C-decorated Σ5 (310)[001] symmetric tilt grain boundary in bcc W, interstitial, 1.26 solute atoms per nm² by r²SCAN -> shortest C–W interatomic distance 2.25 Å, Bader charge of the C solute -1.60 e, solute-induced expansion normal to the boundary (relative to the clean boundary) 0.03 Å